DFT results

L12 AlPt3 was studied in MN12-SX, where its electronic DOS in a window of about ±0.2 eV centered on the Fermi energy equals 0.499 states/eV per atom and its average Fermi velocity equals 5.215 10⁵ m/s.

orthorhombic TiGe3 in Cmcm was studied in DFT-r2SCAN, where its electronic DOS in a window of about ±0.2 eV centered on the Fermi energy equals 0.341 states/eV per atom.

RuCu2 in Cmcm was studied in DFT-r2SCAN, where its electronic DOS in a window of about ±0.2 eV centered on the Fermi energy equals 0.935 states/eV per atom, its Hill-averaged shear modulus GH equals 57.61 GPa, its modulus of elasticity (Hill average) equals 157.4 GPa, its Poisson's ratio (Hill) equals 0.366, its aggregate compressional wave velocity VP equals 5.174 km/s and its polycrystalline transverse sound velocity equals 2.379 km/s.

LaZrAgN in Cmcm was studied in DFT-PBEsol, where its electronic DOS in a window of about ±0.2 eV centered on the Fermi energy equals 0.647 states/eV per atom.

tetragonal Al5Pt2Co in I4/mmm was studied in DFT-r2SCAN, where its electronic DOS in a window of about ±0.2 eV centered on the Fermi energy equals 0.351 states/eV per atom.

Within DFT-HSE06, NpPd2Si2 in I4/mmm (+1.2% biaxial strain in the (110) plane) (remark: not the ground state) is found to have an electronic DOS in a window of about ±0.2 eV centered on the Fermi energy of 0.479 states/eV per atom, a spin polarization near EF of -7.69 %, a strain energy per atom of 3.306 meV/atom and a ⟨σ∥⟩ (tension positive) of 2.121 GPa.

Within MS-B86bl, NbWAgCu in Pmm2 is found to have an electronic DOS in a window of about ±0.2 eV centered on the Fermi energy of 0.682 states/eV per atom and an average Fermi velocity of 4.288 10⁵ m/s.

trigonal Cu2Co in P-3m1 (biaxially strained by -3% in the (0001) plane) was studied in DFT-r2SCAN, where its electronic DOS in a window of about ±0.2 eV centered on the Fermi energy equals 0.502 states/eV per atom, its average Fermi velocity equals 5.759 10⁵ m/s, its spin polarization near EF equals -48.22 % and its largest on-site spin moment equals 1.915 μB.

tetragonal InPt5Co4 in P4/mmm was studied in DFT-PBEsol, where its electronic DOS in a window of about ±0.2 eV centered on the Fermi energy equals 1.099 states/eV per atom, its spin polarization near EF equals -63.30 %, its largest on-site spin moment equals 1.888 μB, its orbital magnetic moment of the most magnetic element equals 0.086 μB, its Hill-averaged shear modulus GH equals 89.94 GPa and its modulus of elasticity (Hill average) equals 238.4 GPa.

Within DFT-HSE06, Ir5NiCu4 in P3m1 is found to have an electronic DOS in a window of about ±0.2 eV centered on the Fermi energy of 0.693 states/eV per atom.

triclinic Ni2Pt3 in P-1 (nonmagnetic calculation) was studied in vdW-DF2, where its electronic DOS in a window of about ±0.2 eV centered on the Fermi energy equals 2.124 states/eV per atom.

Within DFT-PBEsol, Ti2Si2WC5 in P3m1 is found to have an electronic DOS in a window of about ±0.2 eV centered on the Fermi energy of 0.392 states/eV per atom.

Within DFT-HSE06, tetragonal Al2Co in I4/mmm (same cell size and shape as RuAl2) is found to have an electronic DOS in a window of about ±0.2 eV centered on the Fermi energy of 0.081 states/eV per atom, a spin polarization near EF of 100 % and a largest on-site spin moment of 1.355 μB.

Within WC, trigonal PbFe5 in P-3m1 (FM) is found to have an electronic DOS in a window of about ±0.2 eV centered on the Fermi energy of 0.690 states/eV per atom, a spin polarization near EF of -19.18 % and a largest on-site spin moment of 2.420 μB.

Within DFT-r2SCAN, monoclinic Bi2Sb2Se3Te3 in Pm is found to have an electronic DOS in a window of about ±0.2 eV centered on the Fermi energy of 0.144 states/eV per atom.

Within DFT-r2SCAN, cubic KP6 in Pm-3m (remark: doubtful) is found to have an electronic DOS in a window of about ±0.2 eV centered on the Fermi energy of 0.289 states/eV per atom.